Simulation summary

crystal  space group  case  lab value  functional  remark  result
KSrSb  P6₃/mmc  point defect Cs_K, 1 out of 16  -  DFT-PBEsol  -  substitution energy 0.29 eV
TiRhPtZn  I4̄m2  -  -  DFT-r2SCAN  -  density of states within about 0.2 eV of the Fermi level 0.329 states/eV per atom; mean Fermi velocity 6.130 10⁵ m/s
ordered OsSi₀.₂₅Ge₀.₇₅  R3  -  -  DFT-PBEsol  -  calculated band gap 0.35 eV
In (indium)  P4₁32  (001) surface plane, 8.1 Å thick film  In (I4/mmm): work function = 4.09 eV (polycrystal, photoelectric effect)  GAM  -  work function 3.80 eV
NaAlSe₂  I4̄2d  (110) surface plane, 11.7 Å thick film  -  DFT-PBEsol  -  surface energy 0.46 J/m2
K₂MnH₆  Fm3̄m  -  -  DFT-HSE06  -  calculated widest gap near the Fermi level 4.287 eV; calculated gap between filled and empty levels 4.287 eV; largest spin moment on one atom 2.671 μB
AuZn4Ga  P4/mmm  (110) surface, 9.7 Å film  -  DFT-PBEsol  -  surface energy 0.59 J/m2
L12 Mn3Ge  Pm-3m  Sn substituting for Mn, 1 in 24  -  PBEsol+DMFT  -  largest lasting moment of a d shell in the paramagnet 3.110 μB; largest instantaneous moment of a d shell 3.381 μB
Ti₂TaAlC₂  P3̄m1  -  -  SCAN  doubtful: it includes the strain energy of another functional's geometry  formation energy -0.84 eV/atom
Ta₂Co  I4/mcm  point defect Au_Co, 1 out of 8  -  DFT-r2SCAN  -  lattice constant a 6.152 Å; lattice constant c 4.971 Å; mean distance from the doped site to its 10 nearest neighbours 2.683 Å; change in volume per atom 2.532 %
LaTiNi₂Ge₂  P3̄m1  -  -  DFT-r2SCAN  -  formation energy -0.80 eV/atom
Ti3W  Cmcm  (001) surface, 6.6 Å film  -  WC  -  density of states within about 0.2 eV of the Fermi level 1.560 states/eV per atom
PbTi₂O₅  Pmmn  -  -  WC  doubtful  electron effective mass 1.46 m_e
SnGe₂As₄  P4̄2m  point defect Pb_Sn, 1 out of 4  -  DFT-PBEsol  -  calculated gap between filled and empty levels 0.000 eV
TaPd₉Zn₂  P4/mmm  point defect Va_Pd (q = 0) (site 4 of 4), 48-atom cell, chemical potentials of the pure elements  -  DFT-r2SCAN  -  formation energy 1.76 eV
LiYbPb  -  (112̄0)-oriented film, around 10 Å in thickness  -  HISS  doubtful: this k-mesh is coarse for a metal  work function 3.61 eV
Sc5ZrRh6  C2/m  Pd substituting for Rh (next to 6 Sc and 2 Zr), 1 in 18  -  r2SCAN+SOC  doubtful: it includes the strain energy of another functional's geometry  substitution energy 0.45 eV
Ti₂WCo₃AlGe₂  Pm  -  -  DFT-PBEsol  -  magnetic moment 0.05 μB/atom
MgPd2Cu  -  (110) film, about 11 Å thick, with Au for the outermost Cu  -  OFR2  -  density of states within about 0.2 eV of the Fermi level 0.251 states/eV per atom
Ti₃B₂  P4/mbm  point defect Cᵢ (q = 0), 30-atom supercell, B-rich conditions  -  GAM  -  formation energy 1.57 eV
Ru₂Si  C2/m  -  -  HSEsol  -  density of states within about 0.4 eV of the Fermi level 0.451 states/eV per atom
MgO  P63mc  -  MgO (phase not stated): band gap = 7.8 eV (bulk value, approximate)  DFT-PBEsol  -  calculated band gap 3.47 eV
Co2AsTe2  -  sheet  -  PBEsol+DMFT  -  largest lasting moment of a d shell in the paramagnet 0.098 μB; largest instantaneous moment of a d shell 1.349 μB
Ca₂PdIn  P4/mmm  (110) surface plane, 9.9 Å thick film  -  DFT-HSE06  -  work function 3.04 eV
CdPbO₃  R3̄  (0001) surface plane, 10.0 Å thick film  -  LAK  -  electron affinity 5.33 eV
TaPt₃Se₆Te₂  P3m1  -  -  DFT (LDA)  -  density of states within about 0.4 eV of the Fermi level 0.403 states/eV per atom
YAuBi₂  P4/nmm  -  -  PET-OMat-S (machine-learned potential)  -  volume 26.7 Å³/atom
MnFe2Al  F-43m  neutral Fe vacancy (next to 4 Al and 4 Fe), 32-atom cell  -  rMS-RPBEl  doubtful  density of states within about 0.4 eV of the Fermi level 0.593 states/eV per atom; spin polarisation near the Fermi level -0.52 %; net spin moment of the cell 10.24 μB; largest spin moment on one atom 3.468 μB
InAl₄As₃Sb₂  Cm  (010) surface plane, 4.2 Å thick film  -  HSE12  -  ionization potential 5.90 eV
Ag₈Cu  P1̄  (001) surface plane, 18.3 Å thick film  -  r2SCAN+D3(BJ)-ATM  -  work function 4.06 eV
TiNiAs  Pnma  -  -  PBEsol+DMFT  -  largest lasting moment of a d shell in the paramagnet 0.196 μB; largest instantaneous moment of a d shell 1.641 μB; mass enhancement of the quasiparticles 1.253
CoIn2  Fddd  (100) surface, 7.7 Å film  -  HISS  doubtful: the cells may differ in a second way, such as a distortion that only some of them made, so their differences needn't come from the stated change  work function 3.99 eV